Calculations on KCu2PSe4 in I222, #23 with DFT-PBEsol yield a cell volume per atom of 24.0 A^3/atom.
Calculations on Mn3Fe4Co in P2/m, #10 with DFT-PBEsol yield a cell volume per atom of 10.7 A^3/atom.
With DFT-HSE06, we obtain for MgAl2Nb6C3 in Cm (Cm order with 67% unlike pairs) a density of states N(E) averaged over approximately E_F ± 0.4 eV of 0.307 states/eV per atom.
With DFT-PBEsol, we obtain for PtPd2Cu in P4/mmm a cell volume per atom of 13.9 A^3/atom.
With PET-OMat-S+D3(BJ) (machine-learned potential), we obtain for Bi5SbS4Te5 in P3m1, #156 a cell volume per atom of 29.6 A^3/atom.
With DFT-HSE06, we obtain for MgZnNa4Si2Se8 in Amm2 a maximum first-shell bond length around magnesium of 2.597 Å.
Calculations on ordered PdCoSi0.75Ge0.25 in Pm, #6 with DFT-r2SCAN yield a formation energy per atom of -0.31 eV atom⁻¹.
With r2SCAN-L, we obtain for Hg2Cd2SeTe3 in P3m1 a formation energy per atom of -0.33 eV atom⁻¹.
With MACE-MPA-0 (machine-learned potential), we obtain for ordered Sn0.2Ge0.8Se in C2/m, #12 (+1% uniaxial strain along [100], other dimensions held) a total energy per atom referenced to zero strain of 0.596 meV/atom and a σ (uniaxial, tension positive) of 0.808 GPa.
With LAK, we obtain for SnZnSSe in P3m1, #156 (+2% biaxial strain in the (0001) plane) a CBM effective mass of 0.54 m0.
With DFT-r2SCAN, we obtain for TaTiPt2 in P4/mmm, #123 (on the lattice of TaTiRu2) a mean nearest-neighbour (NN) spacing of 2.699 Å and a mean bond length between the Pt site and its 8 nearest neighbours of 2.699 Å.
With B3PW91, we obtain for BaLa2PbO6 in R-3, #148 a lowest photon energy hν with α ≥ 10 μm⁻¹ of 4.791 eV, a power reflection coefficient at 589 nm of 11.12 %, a refractive index at 589 nm of 2.001, an extinction coefficient at 589 nm of 0.000, a refractive index at 193 nm of 2.511 and an extinction coefficient at 193 nm of 0.208.